DFT results

NiPd<sub>3</sub>Mn<sub>2</sub> (C2/m, #12), uniaxial strain ∥ [010]: -1.6% by DFT-r2SCAN => density of states within about 0.2 eV of the Fermi level 0.564 states/eV per atom, spin polarisation near the Fermi level -50.15 %, largest spin moment on one atom 4.077 μB